Simulation summary

protolytic ligand exchange Mo(N(CH₃)₂)4 + HCOOH → Mo(N(CH₃)₂)3(HCOO) + HN(CH₃)₂ in the gas phase / PBE0-D3(BJ)//ωB97X-D3(BJ) (remark: the same calculation in ωB97M-V missed its lab check on transition metals' reaction enthalpies) / ΔrH(298 K): -42.8 kJ mol⁻¹
O-site-doped In₂O₃ (Ia-3) with [Br]/([Br] + [O]) = 1.04% (4.8×10²⁰ cm⁻³), periodic array of neutral dopants, at the undoped r2SCAN lattice, no spin-orbit coupling / r2SCAN meta-GGA (remark: not checked against measurements) / EF − EC (rigid-band approximation, undoped host at the same electron concentration): 0.845 eV / DOS(EF) of the pristine host under equivalent rigid-band electron doping: 1.1e+21 per eV per cm³
beta-Ga2O3 (space group C2/m), Ti on Ga's site, charge 0, spin 1/2, on the Ga site with 6 O at a mean 2.00 Å, about Cs symmetry, nucleus: Ga with 4 O at 1.83 to 1.87 Å, 3.32 Å from the atom with the most spin / PBEsol on HSE06 geometries / e²qQ/h for ⁶⁹Ga: 15.9 MHz / spin-up minus spin-down electron count in the atom's Voronoi cell: 0.003 electrons
surface reaction NiCl₂_ad → NiCl_ad + Cl_ad on Si-terminated NiSi₂(111) in the presence of 15.6 coadsorbed Ni per nm², 1.15 nm² cell / rev-vdW-DF2 / Ni-Cl bond length in the transition state (breaking bond): 2.61 Å / imaginary frequency of the transition state (magnitude, rigid slab): 58 cm^-1 / net Bader charge on the adsorbate in the activated complex: -0.76 e / change in forward activation energy on including zero-point energy: -0.01 eV
pristine monoclinic ZrO₂(1̄11), reaction Zr* + CH3SH(g) → Zr(SCH3)* + H* (on O) at a top Zr atom (originally bonded to 6 O), 1.33 nm² cell / ωB97M-V//r2SCAN+rVV10 (remark: not checked against measurements) / energy of reaction for ligand uptake: -1.85 eV
Zn₄SeS₃ (space group P4̄3m), C at the Se position (C_Se), an ordered alloy / r2SCAN meta-GGA (remark: the spin is unsure) / on-site magnetic moment of C in the +3 charge state, integrated over the PAW sphere: 0.40 Bohr magnetons / on-site magnetic moment of C in the +2 charge state, integrated over the PAW sphere: 0.53 Bohr magnetons / on-site magnetic moment of C in the 0 charge state, integrated over the PAW sphere: 0.63 Bohr magnetons / on-site magnetic moment of C in the -1 charge state, integrated over the PAW sphere: 0.32 Bohr magnetons
clean Mo(110), band of the symmetric C-H stretch of CH3 bonded to In (one mode per cell) at the reacting site after the step InMe3 → InMe2* + Me*, 1.1 nm² cell / rev-vdW-DF2 (remark: the product may have lower forms) / d_avg of the bonds involved in the stretching mode: 1.099 Å
Si(111), with one Cl on each top Si atom, etch step (*Si)3SiCl + Br(g) → (*Si)2SiBrCl + *Si• (Br• breaking the Si-Si back bond), 1.15 nm² cell / HSE06-D3(BJ)//r2SCAN+rVV10 with a CCSD(T) cluster correction (remark: this method missed its lab check on barriers; semilocal DFT tends to lower or remove radicals' barriers) / activation energy from the adsorbed state: 1.44 eV / activation energy of the reverse reaction: 0.71 eV
a-SiOCN (11 at.% H, Si₄₀O₄₀N₁₈C₁₀H₁₄ supercell), reaction Si-O + HBr → Si-Br + H-O of one molecule with one Si-O bond, at the bond with the lowest transition state found / rev-vdW-DF2 on r2SCAN+rVV10 geometries (remark: barely checked against measurements; the glass is a bond-switching model; probably about 0.2 eV too low, to judge by coupled cluster on molecules) / transition-state energy above the molecule's lowest state beside the bond: 0.93 eV
ligand-exchange pathway from Pt(CH₃)Cl(CO)₂ + Al(CH₃)₃ to Pt(CH₃)₂(CO)₂ + Al(CH₃)₂Cl in the gas phase / PBE0-D3(BJ)//ωB97X-D3(BJ) (remark: not checked against measurements) / ΔrH(298 K): -72.2 kJ mol⁻¹
hexagonal La₂O₃, O-site vacancy complexed with F at the O position (V_O–F_O), charge -2, spin 3/2, on the O site with 6 La at a mean 2.73 Å and the O site with 4 La at a mean 2.39 Å, about Cs symmetry, nucleus: La with 6 O at 2.41 to 2.86 Å, 3.69 Å from the atom with the most spin / r2SCAN on HSE06 geometries (remark: hardly checked against measurements for such a metal; the ground state is unsure; the orbital term is left out, and may be large; the isotropic part lacks core polarization) / isotropic part of the ¹³⁹La hyperfine tensor: -19.8 MHz / ¹³⁹La dipolar hyperfine term A_dip (A∥ = A_iso + 2A_dip): 1.14 MHz
amorphous Al₂O₃ bearing 7.2 fluorine atoms per square nanometer, O atom (bonded to C; one of 5 alike) of intact adsorbed W(CO)6, coverage 0.90 per nm² / r2SCAN ΔSCF on r2SCAN+rVV10 geometries (remark: its lab check passed, but had no case like this; one small patch, and a learned potential made the glass; the surface is metastable, as it has a lower form) / O 1s binding energy (referenced to the vacuum level of the adsorbate-free surface, calibrated to one measured line): 540.09 eV / XPS chemical shift of O 1s from the substrate component: 2.37 eV / O 1s BE shift from the substrate line (initial-state part only): 2.54 eV / final-state contribution to the O 1s core-level shift relative to the substrate peak: -0.17 eV
N/AlN(0001) (top Al atoms 3/4 OH, 1/4 H₂O), coverage 1.00 per nm², reacted: NH (with H from the surface, on O) / RPBE-D3//r2SCAN+rVV10 (remark: not checked against measurements; the slab has an unscreened polarization field; the surface is metastable, as it has a lower form; other products may be lower) / adsorption energy of the reacted state relative to the gas-phase molecule (negative if exothermic): -1.96 eV
HCHO(a) → HCO(a) + H(a) on the Ru(0001) surface with a preadsorbed oxygen density of 11.8 atoms/nm², 1.02 nm² cell / rev-vdW-DF2 (remark: this method missed its lab check on clean surfaces' barriers; the barrier may be too high, as the path starts above the reactants' lowest state; any barrier to entering the layer is left out) / apparent activation energy relative to the gas-phase reactant: 0.13 eV
In-Ga-O in the amorphous phase (In:Ga at. ratio 1:5), Ga atom (bonded to 4 O; 2.90 Å from the defect) at interstitial H (charge -1; as a hydroxyl; nearest metals Ga at 2.5 Å, In at 2.7 Å, Ga at 2.7 Å, Ga at 2.9 Å and Ga at 2.9 Å) / r2SCAN meta-GGA (remark: such values missed their lab check; a learned potential made the glass; metals trap two of the electrons, and in HSE06 such forms are almost never as stable as charge +1) / ⁷¹Ga QCC (C_Q): 15.5 MHz / quadrupolar asymmetry parameter ηQ: 0.84
reaction Ru(dmbd)(CO)3* → Ru(CH3C(CH2)C(CH2)CH2)(CO)3* + H* on Al-terminated RuAl(100) precovered with 16.1 H per nm², 1.61 nm² cell, dmbd: 2,3-dimethylbutadiene / optB88-vdW//rev-vdW-DF2 (remark: the same calculation in rev-vdW-DF2 missed its lab check on clean surfaces' barriers) / intrinsic activation energy of the surface step, from the adsorbed reactant: 0.78 eV / apparent activation energy relative to the gas-phase reactant: -1.70 eV / ΔEa,app (covered − clean), with gas-phase reference states: -1.05 eV
clean Ag(111), reaction NH3 → NH2* + H* (dissociative adsorption), 1.15 nm² cell / RPBE//r2SCAN+rVV10 (remark: not checked against measurements) / E_ads before reaction (negative = bound): -0.08 eV / product energy referenced to the separated reactants: 1.62 eV / ΔE_rxn from the separated reactants to the product, at the most favourable site found: 1.47 eV
gaseous GaHBr2, name: dibromohydridogallium / G0W0@ωB97X-D3(BJ)//ωB97X-D3(BJ) (remark: not checked against measurements) / IE of occupied level 8, numbered from the top with degenerate levels merged: 24.0 eV / IE of occupied level 9, numbered from the top with degenerate levels merged: 24.5 eV / IE of occupied level 10, numbered from the top with degenerate levels merged: 27.8 eV / IE of occupied level 11, numbered from the top with degenerate levels merged: 27.8 eV
an adlayer of CO on Al-terminated D023-ZrAl3(110), 1.47 nm² cell / rev-vdW-DF2 / work function at a coverage of 8.2 per nm²: 5.01 eV / average QTAIM (Bader) charge per adsorbate at 8.2 nm⁻²: -0.62 e / work function at a coverage of 10.2 per nm²: 5.09 eV / average QTAIM (Bader) charge per adsorbate at 10.2 nm⁻²: -0.60 e / work function at a coverage of 12.2 per nm²: 5.46 eV / average QTAIM (Bader) charge per adsorbate at 12.2 nm⁻²: -0.65 e
amorphous In-Zn oxide (In:Zn = 1:5), Zn atom (bonded to 4 O; 3.54 Å from the defect) at interstitial H (charge -1; as H on metal; nearest metals Zn at 1.6 Å, Zn at 1.7 Å, Zn at 2.9 Å, Zn at 3.2 Å and Zn at 3.2 Å) / r2SCAN meta-GGA (remark: not checked against measurements; a learned potential made the glass; usually not the lowest form at this charge; includes a lasting rearrangement of the glass; without the cell's charged background, about 0.2 eV higher per unit of positive charge; with the core hole its sign may differ) / initial-state Zn 1s core-level shift (CLS) from the mean Zn binding energy in the defect-free film: -0.50 eV / initial-state chemical shift of the Zn 1s XPS binding energy from the same atom's defect-free value: 0.08 eV
amorphous Ga-Zn oxide (Ga:Zn = 1:2), O atom (bonded to 2 Ga and 2 Zn; 3.64 Å from the defect) at interstitial H (charge -1; as a hydroxyl; nearest metals Zn at 2.4 Å, Zn at 2.5 Å, Zn at 2.6 Å, Zn at 2.6 Å and Ga at 3.2 Å) / r2SCAN meta-GGA (remark: such values missed their lab check; a learned potential made the glass; metals trap two of the electrons, and in HSE06 such forms are almost never as stable as charge +1; includes a lasting rearrangement of the glass) / ¹⁷O quadrupolar coupling constant C_Q: 3.20 MHz / quadrupolar asymmetry parameter ηQ: 0.53
interstitial H near the SiO₂/GaN(11̄00) interface, 3.3 Å into the amorphous SiO2 from interface 1, bonded to 1 O at charge +1, bonded to 1 Si at charge -1 / HSE06 hybrid DFT (remark: one site in one model; this method missed its lab check) / isotropic HFCC (1H) of the atom with the largest spin population, charge state 0: 1459.8 MHz
amorphous In-Ga-Zn oxide (In:Ga:Zn = 5:1:3), In atom (neighbours O at 2.07, 2.10, 2.12, 2.15 and 2.29 Å; nearest metal In at 3.21 Å; 3.31 Å from the defect) at an O vacancy with one H 2.4 Å away (charge 0; as H on metal; the missing O was bonded to 2 In, 1 Ga and 1 Zn; the metals nearest to the vacant site are In at 2.0 Å, In at 2.0 Å, In at 2.6 Å, In at 3.3 Å and Ga at 3.5 Å) / LAK on r2SCAN geometries (remark: not checked against measurements; a learned potential made the glass; the structure isn't a minimum in HSE06; it may ionize in a larger cell; the isotropic part lacks core polarization; this form is never the stable one in HSE06) / isotropic hyperfine constant A_iso of ¹¹⁵In: 132 MHz / ¹¹⁵In HFCC (smallest-magnitude principal component): 130 MHz / principal ¹¹⁵In hyperfine coupling constant of intermediate magnitude: 131 MHz / A_max(¹¹⁵In) (hyperfine principal value of largest magnitude): 134 MHz
NbC (space group Fm3̄m), Sb diffusion via vacancies, on Nb's site, paired with a vacancy of Nb / r2SCAN meta-GGA (remark: not checked against measurements; activation energies built on it missed their lab check) / migration barrier in all three dimensions: 4.73 eV / maximum saddle-point energy of the dopant-moving jumps, with the lowest dopant–vacancy pair as zero: 2.40 eV